Simulation summary

## *HCHO → *HCO + *H on Ru(0001) predosed with fluorine to 11.8 atoms nm⁻², simulation cell of 1.02 nm² in the surface plane
optB88-vdW//rev-vdW-DF2 results
remark: the same calculation in rev-vdW-DF2 missed its lab check on clean surfaces' barriers; the barrier may be far too high, as the path may not begin at the reactant's lowest pose
E_TS − E_IS, with the adsorbed reactant as initial state: 1.19 eV
E_TS − E(separately adsorbed products): 0.17 eV
change in transition-state energy from the clean surface, with both energies relative to the gas: 1.10 eV

## interstitially incorporated B in amorphous W2C, atom relaxed after insertion at the largest voids, unweighted mean over sites
r²SCAN results
remark: this method missed its lab check; a learned potential made the glass; the glass settled further at some sites; other atoms move most in some hops; some hops end in hardly any well; single hops understate the barrier to diffusion
lowest barrier for a single hop: 0.97 eV
solution energy at the saddle point of the lowest-barrier hop, relative to bulk B: 0.80 eV

## Ir in No. 225, ledge along [1-12] on the (110)-oriented surface, not reconstructed, height of one monolayer
RPBE on rescaled PBEsol geometries results
remark: the same calculation in r2SCAN+rVV10 missed its lab check; not converged with the slab's thickness or the k-mesh
step formation energy β per unit length extrapolated to infinite terrace width from 4.4–13.3 Å wide terraces: 33.9 meV/Å

## Ca- and Mo-codoped o-ZrO2 (Pca2₁), Ca at 6.25% and Mo at 6.25% of the cation sublattice, zero stress, single Zr28Ca2Mo2O64 SQS, homogeneous polarization switching via the tetragonal phase
LDA results
remark: not checked against measurements; probably an upper bound
barrier height for polarization switching: 20.1 meV per formula unit

## chlorinated (-111) facet of m-HfO2 carrying 9.2 Cl per square nanometre, ligand transfer Cl* + Htfac → tfac* + HCl (tfac = trifluoroacetylacetonate), which hands tfac to a top Hf atom (originally bonded to 4 O and 3 Cl), lateral cell area of 1.31 nm²
RPBE//r2SCAN+rVV10 results
remark: not checked against measurements; a far lower form of the product probably exists; includes the strain of a crowded layer
energy of reaction between the separated reactants and the separated products: 1.28 eV
reaction energy with products still adsorbed, relative to the separated reactants: 1.38 eV
desorption energy of the gaseous reaction product: -0.10 eV

## bulk GaSb (F-43m) in which 1.56% of the gallium sites are occupied by germanium (impurity density 2.7×10²⁰ cm⁻³), ordered neutral dopants, r2SCAN+rVV10 lattice parameters of the pristine host, spin-orbit coupling neglected
r²SCAN results
remark: not checked against measurements
E_F relative to the CB edge (undoped host, rigid bands, equal number of added electrons): 0.424 eV
N(E_F) of the undoped host with rigid bands filled to the same electron concentration: 1.9e+21 per eV per cm³

## MgZnSe2 in No. 115, manganese on the magnesium site (MnMg), alloy with ordered site occupancies
HSE results
remark: a charge may not be stable; this method missed its lab check
highest stable charge q: 1 e
q_min (lowest stable charge state): 0.00 e

## a Si dangling bond (backed by two Si and one O) near the interface of Al2O3 on Si(001), 0.6 Å into the Si from interface 2, the lower (001) face of Si against Al2O3, total charge 0, reaction: Si• + HF → Si-F + H
RPBE + transition-state theory with a kT/h prefactor results
remark: one path at one site in one model; the released atom ends up bonded, not free; an end point may not be fully relaxed; more than one step, with one saddle converged; the path dips below its start; not checked against measurements
base-10 logarithm of the zero-point-corrected forward rate in s⁻¹ at 125 °C: 3.8
base-10 logarithm of the zero-point-corrected forward rate in s⁻¹ at 400 °C: 7.7

## unsupported (001) nanosheet comprising 6 cationic layers of orthorhombic Pca21-ZrO2, polar axis [001], no adsorbates, faces labeled by the initial (as-cut) polarization direction
r2SCAN+rVV10 results
remark: not checked against measurements; the film left that phase as it relaxed, and what it became depends on the search
average bond length of 4-fold coordinated O at the negative polar surface: 2.25 angstrom
mean QTAIM charge of O coordinated by 4 cations at the negative-polarization surface: -1.38 e

## aqueous conversion of [Bi(H3SiO4)(OH)(H2O)5]⁺ (pentagonal bipyramidal, singlet, ligand bound by 1 O, protonated at O ×3) to [Bi(H3SiO4)(OH)(H2O)4]⁺ (pentagonal pyramidal, singlet, ligand bound by 1 O, protonated at O ×3), balanced by liquid water; ligand, in any protonation state: silicate
ωB97M-V/SMD//B3LYP-D4 with 12 explicit outer waters and a learned potential's vibrations results
remark: not checked against measurements; unsure by about 10 kJ/mol
standard ΔG at 25 °C: 13.0 kJ/mol

## SiH2I2 adsorbed on Si-terminated CoSi2(111) precovered with 3.4 acac per nm², 1.49 nm² cell, acac: acetylacetonate
rev-vdW-DF2 results
remark: this method missed its lab check on clean surfaces; the surface itself rearranges; the layer rearranges into a lower form than its reference; the layer has a lower arrangement that the search missed
binding energy to the surface (negative if bound): -0.31 eV

## the reaction AlClI2* → AlI2* + Cl* on Al-terminated D023-ZrAl3(110)
r2SCAN+rVV10//rev-vdW-DF2 results
remark: the same calculation in rev-vdW-DF2 missed its lab check
E_TS − E_IS, with the adsorbed reactant as initial state: 0.13 eV
energy of the activated complex relative to the reactant in the gas phase: -2.48 eV

## cubic Y2O3 in No. 206, vacancy–vacancy defect pair (VO–VY), q = -2, S = 1/2, 6-fold coordinated Y site with a mean O–Y distance of 2.28 Å, approximate C1 symmetry
HSE results
spin population summed over all O atoms: 0.29 electrons
spin population summed over all Y atoms: 0.71 electrons

## Ge(100)-(2×1), with one Cl on each dimer atom, Hf atom (in C8H24HfN4; bonded to 4 N, and to Cl of the surface) of reacted Hf(NMe2)4 (turned into C8H24ClHfN4 (with Cl from the slab, on Ge)), coverage 0.78 per nm²
r2SCAN+rVV10 results
remark: other products may be lower
shortest Hf-N bond distance: 1.99 angstrom
d_max(Hf–N): 2.46 angstrom
distance from adsorbate Hf to the bonded surface Cl atom: 2.56 angstrom
height relative to the topmost heavy atom of the surface before adsorption: 1.9 angstrom

## HfO2-covered Si(001), Si atom (bonded to 1 O at 1.77 Å, 2 Si at 2.42 to 2.43 Å and 1 Hf at 3.08 Å; 1.3 Å from the defect's centre; 0.1 Å into the Si from the interface) at an O vacancy (charge 0; 1.0 Å into the amorphous HfO2 from the interface) in a stack
PBEsol ΔSCF on HSE06 geometries results
remark: atoms' shifts narrowly missed their lab check; one small model of the interface; the frozen core made Si's shifts 12% too large in test molecules
BE(Si 2p) − mean BE(Si 2p inside defect-free Si): 0.76 eV
initial-state term of the Si 2p XPS chemical shift, measured from the mean peak position within the Si layer of the defect-free model: 0.60 eV
total minus initial-state Si 2p binding energy shift, both relative to the interior average of the defect-free Si: 0.16 eV

## non-crystalline In-Ga oxide of metal composition In:Ga = 3:1, In atom (bonded to 6 O; 3.92 Å from the defect) at an O vacancy (charge +2; the missing O was bonded to 4 In; nearest metals In at 2.5 Å, In at 2.6 Å, In at 2.7 Å, In at 2.8 Å and Ga at 2.9 Å)
r²SCAN results
remark: such values missed their lab check, which had only other elements; a learned potential made the glass
nuclear quadrupole interaction constant C_Q(¹¹⁵In): 159 MHz
electric-field-gradient (EFG) asymmetry η: 0.76

## subsurface interstitial N under the Si-terminated PtSi(011) surface, axes b < a < c, 1.3 N atoms/nm², most stable site 2.37 to 4.73 Å deep
rev-vdW-DF2 results
remark: this method missed its lab check on pure metals; reference state: metastable, as a structure with a displaced host atom lies lower
E_rel with respect to N_ads: 0.17 eV

## α-quartz SiO2(10-10) with 7.6 vicinal silanols per 100 Å², etch step (*O)3Si(OH) + H2O(g) + H2O(g) → (*O)2Si(OH)2 + *OH + H2O(g) (H2O breaking the Si-O back bond, with a second H2O as the proton's relay), periodic slab with a lateral area of 1.31 nm²
transition-state theory on RPBE//r2SCAN+rVV10 results
remark: r2SCAN+rVV10 missed its lab check on barriers; a lower path may exist; the products lie above the transition state
log10(k/s⁻¹) for barrier crossing from the adsorbed state at 25 °C: -38.1
log10(k/s⁻¹) for barrier crossing from the adsorbed state at 250 °C: -16.4
log10(k/s⁻¹) for barrier crossing from the adsorbed state at 600 °C: -4.9

## α-OSn, Re-for-Sn substitution
HSE results
remark: an unsure finite-size correction; spin-orbit coupling matters here, and is left out; less sure for a partly filled d or f shell; a charge may not be stable; this method missed its lab check
(+/0) charge transition level above the VBM: 0.11 eV
(+/0) charge transition level below the CBM: 0.22 eV

## zinc-blende GaP in F-43m, Re on Ga's site
DD-RSH-CAM results
remark: spin-orbit coupling matters here, and is left out; less sure for a partly filled d or f shell
(+/0) charge transition level above the VBM: 0.43 eV
(+/0) charge transition level below the CBM: 1.88 eV
(0/−) charge transition level above the VBM: 1.81 eV
(0/−) charge transition level below the CBM: 0.50 eV

## AuAl2 in No. 225, freestanding 1.7-nm-thick (110)-oriented thin film, 8-layer slab
PBEsol on rescaled r2SCAN geometries results
remark: this method missed its lab check on elements' work functions
electron work function: 4.60 eV

## wurtzite-structure Zn0.67Mg0.33O with 4.17% cation-site occupancy by indium and 2.08% charge-compensating metal-site vacancies, relaxed lattice parameters and positions (zero stress), one Zn29Mg16In2O48 SQS, no configurational averaging
r²SCAN results
remark: the same calculation in r2SCAN+rVV10 missed its lab check
in-plane optical dielectric constant (perpendicular to c): 3.65
ε_∞,∥: 3.72

## near-interface H interstitial in HfSiO4/Si(001), 0.2 Å into amorphous HfSiO4 from interface 2 (lower Si(001)/HfSiO4 interface), bonded to 1 O at charge +1 and to 1 Si at charge -1
HISS results
remark: one site in one model; shallow levels aren't counted; its depth differs with its charge
stable charge state q for E_F = E_V (Si): 1 e
stable charge state at the Si CBM: -1 e

## aqueous-phase Si–N bond cleavage of Si(OSiH3)2(NH2)–NHSiH3 (silicon oxynitride cluster) by HF2⁻ in the presence of NH4⁺, associative reaction path, 1 M etchant as a preformed complex, 3 added explicit waters
ωB97M-V/SMD//B3LYP-D4 results
remark: this method missed its lab check; probably overstates the barrier, as another protonated group would leave first; ωB97M-V's Si-N barriers are far below those from measured etch rates
Gibbs free energy barrier at 25 °C (largest rise from the reactants or any preceding minimum): 31.9 kJ/mol
log10 of the Eyring rate constant per bond (s⁻¹) at 25 °C and 1 M preassociated etchant: 7.2

## antipolar orthorhombic (Pbca) Hf0.75Zr0.25O2 with Mg on 6.25% of the cation sites and compensating vacancies on 3.12% of the O sites, stress-free, one quasi-random Hf23Zr7Mg2O62 cell
LDA results
remark: not checked against measurements
shortest lattice parameter of the pseudocubic cell: 4.962 angstrom
intermediate pseudocubic lattice parameter: 5.033 angstrom
largest pseudocubic lattice parameter: 5.143 angstrom

## VN in No. 187, Y impurity, rich limits from the elemental reference phases or the onset of spontaneous vacancy formation, neglecting secondary compound phases
PBEsol on r2SCAN geometries results
remark: the same calculation in r2SCAN missed its lab check; a structure wasn't relaxed in its final electronic state; this route is in doubt
activation energy for V-vacancy-mediated diffusion at equilibrium under V-rich conditions, referenced to the most stable site: 6.52 eV
activation energy for V-vacancy-mediated diffusion at equilibrium under N-rich conditions, referenced to the most stable site: 3.77 eV

## pristine Ta(110), surface Ta atom (bonded to 10 Ta, and to C of the adsorbate; level with the adsorbate-free surface's top heavy atom) beside the adsorbed product of the step AlMe2* → AlMe* + Me* (earlier: AlMe3 monomer dissociates at its bond to Me), at a coverage of 0.81/nm²
r2SCAN+rVV10 results
remark: the product may have lower forms
shortest Ta–Ta bond length: 2.79 angstrom
Ta-Ta bond length (max): 3.32 angstrom
bond length between surface Ta and adsorbate C: 2.39 angstrom

## amorphous In-Ga-Zn oxide (In:Ga:Zn = 1:3:6), O atom (of those within 4 Å) whose 1s level changes most at an O vacancy (charge 0)
r2SCAN with a full core hole results
remark: such values missed their lab check; a learned potential made the glass; some sites may ionize in a larger cell; some sites include a lasting rearrangement of the glass
1σ(E_centroid) for O K-edge XAS over 33 sites: 0.22 eV
site-averaged O K-edge NEXAFS centroid for the 3 atoms with a first coordination shell of 1 Ga and 2 Zn (528–548 eV window, 1 eV broadening, calibrated to the experimental peak position of ZnO): 538.62 eV
site-averaged O K-edge NEXAFS centroid for the 9 atoms with a first coordination shell of 1 Ga and 3 Zn (528–548 eV window, 1 eV broadening, calibrated to the experimental peak position of ZnO): 538.75 eV
O K-edge NEXAFS centroid position (528 to 548 eV, broadened by 1 eV, energy axis calibrated on the experimental ZnO peak, mean of the 5 absorbing sites with a first coordination shell of 1 In, 1 Ga and 2 Zn): 538.61 eV
site-averaged O K-edge NEXAFS centroid for the 3 atoms with a first coordination shell of 1 In and 3 Zn (528–548 eV window, 1 eV broadening, calibrated to the experimental peak position of ZnO): 538.47 eV

## SiCl2 on δ-Ni2Si(100) in the b < a < c setting, Ni-terminated, precovered with SiCl (5.7 nm⁻²), simulation cell of 1.05 nm² in the surface plane
RPBE//rev-vdW-DF2 results
remark: the same calculation in rev-vdW-DF2 missed its lab check on clean surfaces; the layer rearranges into a higher form than its reference, and a lower one may exist
binding energy to the surface (negative if bound): -1.15 eV
adsorption energy relative to that on the clean surface (positive = destabilized): 0.72 eV

## pristine Co(0001), ordered monolayer of the carboxylic acid C13H23F3O2 (R-COOH → RCOO* + ½ H2, R = 12,12,12-trifluorododecyl), 3.81 × 10¹⁴ molecules/cm², 1 per cell
rev-vdW-DF2 results
number of gauche dihedrals in the tail chains: 0 per cell
avg. no. of bonds to substrate: 2 per molecule
average O–Co bond length (molecule–surface): 1.97 angstrom

## diamond cubic Si in Fd-3m, Au on Si's site next to interstitial vanadium (V, which isn't a vacancy), net spin 2 μB at charge 0 and 3 μB at charge -1
r²SCAN results
remark: this method missed its lab check
(0/−) charge transition level above the VBM: 0.59 eV
(0/−) charge transition level below the CBM: 0.19 eV

## amorphous Ga-Zn oxide (Ga:Zn = 1:1), O atom (neighbours Ga at 1.85 Å (which has 4 O), Zn at 1.92 Å (4 O), Zn at 2.02 Å (4 O)), defect-free, quenched sample 5, 1 eV broadening, energy scale calibrated to ZnO's measured peak
r2SCAN with a full core hole results
remark: not checked against measurements; a learned potential made the glass
X-ray absorption cross-section σ at O K-edge peak 1 of 4: 0.86 Mb
oxygen K-edge photoabsorption cross section at peak 2 of 4: 1.13 Mb
σ_peak (O K-edge XAS, peak 3 of 4): 0.37 Mb
O K-edge absorption cross section at the 4th of 4 peaks: 0.37 Mb